Computed values

At the HSE06-D3(BJ)//r2SCAN+rVV10 level, the reaction O-H* + InMe3 → O-InMe2* + CH4 (first ligand exchange) on hydroxylated MgO(111), with 13.1 bridging OH per nm² (lateral cell size 0.91 nm²) shows a slab ε_LUMO referenced to the vacuum level (after the step, any evolved gas removed) of -1.81 eV. At the HSE06-D3(BJ)//r2SCAN+rVV10 level, the etch step *Si + *NH2 + HCl(g) → *Si-Cl + NH3(g) (HCl turning NH2 into NH3; once the site has reacted with 2 HCl) on bare β-Si3N4(0001) (1.50 nm² cell) (remark: the surface is metastable, as it has a lower form) shows a position of the slab's lowest empty electronic level after the step and loss of any gaseous product (vacuum level set to zero) of -3.82 eV. According to r2SCAN+rVV10, the etch step (*Si)2(*SiF)Si• + NF3(g) → (*Si)2(*SiF)SiF + NF2(g) (the dangling bond taking F from NF3) on Si(100)-(2×1), with one F on each dimer atom (1.18 nm² cell) (remark: its k-points omit Γ, so the gap may be too wide) has a position of the slab's lowest empty electronic level after the step and loss of any gaseous product (vacuum level set to zero) of -5.34 eV. According to r2SCAN+rVV10, the reaction SiH3CH3(g) + H* → SiH2CH3* + H2(g) (exchange with a surface group; the two bonds swap partners) at a surface Ge atom next to Ge on hydrogen-terminated Si(001)-2×1 surface (lateral cell size 2.36 nm²) (remark: its k-points omit Γ, so the gap may be too wide) has a slab ε_LUMO referenced to the vacuum level (after the step, any evolved gas removed) of -3.26 eV. At the HSE06-D3(BJ)//r2SCAN+rVV10 level, the reaction N-AlMe(OiPr)* + N → N-Al(OiPr)(CH2)* + NH (hydrogen abstraction by a radical; following N-H* + AlMe2(OiPr) → N-AlMe(OiPr)* + CH4; the grafted Al is bonded to one N and one NH2 of the surface) on (NH2 + H)/AlN(10-10) at a coverage of one NH2 on each surface Al and one H on each surface N (lateral cell size 0.93 nm²) shows a slab ε_LUMO referenced to the vacuum level (after the step, any evolved gas removed) of -2.20 eV. At the r2SCAN+rVV10 level, the reaction H(g) + F* → HF(g) (abstraction by a radical) at a surface C atom on otherwise H-passivated 4H-SiC (000-1) surface (with H bonded to a neighboring C, cell area 0.98 nm²) (remark: its k-points omit Γ, so the gap may be too wide) shows a slab ε_LUMO referenced to the vacuum level (after the step, any evolved gas removed) of -2.99 eV. According to HSE06-D3(BJ)//r2SCAN+rVV10, the etch step (*O)SiF3 + HF(g) → *OH + SiF4(g) (HF breaking the last Si-O back bond; once the site has reacted with 1 HF) on α-quartz SiO2(0001) with 9.7 F per nm² (1.44 nm² cell) (remark: one edge is a state of the slab's back) has a position of the slab's lowest empty electronic level after the step and loss of any gaseous product (vacuum level set to zero) of -2.44 eV. At the r2SCAN+rVV10 level, the etch step (*Ge)2(*GeH)GeH + MeOH(g) → (*Ge)2(*GeH)Ge(OCH3) + H2(g) (MeOH replacing H) on H/Ge(100)-(2×1) with H-Ge-Ge-H dimers (1.28 nm² slab model) (remark: its k-points omit Γ, so the gap may be too wide) shows a position of the slab's lowest empty electronic level after the step and loss of any gaseous product (vacuum level set to zero) of -3.62 eV. According to HSE06-D3(BJ)//r2SCAN+rVV10, the reaction O-H* + SiMe3(NMe2) → O-SiMe3* + HNMe2 (first ligand exchange) on hydroxylated monoclinic HfO2(-111), with 2.3 terminal OH, 2.3 bridging OH and 2.3 H2O per nm² (lateral cell size 1.31 nm²) has a slab ε_LUMO referenced to the vacuum level (after the step, any evolved gas removed) of -1.22 eV. At the r2SCAN+rVV10 level, the reaction H* + H* → H2(g) (recombinative desorption) at two neighbouring top atoms (C-H and C-H) on H-covered diamond(111) (lateral cell size 0.88 nm²) (remark: its k-points omit Γ, so the gap may be too wide) shows a slab ε_LUMO referenced to the vacuum level (after the step, any evolved gas removed) of -1.90 eV. At the HSE06-D3(BJ)//r2SCAN+rVV10 level, the etch step *Ga + *NH2 + HF(g) → *Ga-F + NH3(g) (HF turning NH2 into NH3; once the site has reacted with 2 HF) on bare GaN(10-10) slab (0.99 nm² slab model) shows a position of the slab's lowest empty electronic level after the step and loss of any gaseous product (vacuum level set to zero) of -5.53 eV. According to HSE06-D3(BJ)//r2SCAN+rVV10, the reaction O-InMe(dmp)* + H2O → O-In(OH)(dmp)* + CH4 (co-reactant's ligand exchange; following O-H* + InMe2(dmp) → O-InMe(dmp)* + CH4; the grafted In is bonded to two O of the surface; dmp = 3-dimethylaminopropyl) on amorphous InGaZnO4 with a surface OH density of 6.9 nm⁻² (lateral cell size 1.16 nm²) (remark: one patch of a glass that a learned potential made) has a slab ε_LUMO referenced to the vacuum level (after the step, any evolved gas removed) of -3.51 eV. At the HSE06-D3(BJ)//r2SCAN+rVV10 level, the etch step *Al + *OH + HBr(g) → *Al-Br + H2O(g) (HBr turning OH into H2O; once the site has reacted with 1 HBr) on α-Al2O3 (0001) surface without adsorbates (1.37 nm² slab model) shows a position of the slab's lowest empty electronic level after the step and loss of any gaseous product (vacuum level set to zero) of -2.53 eV.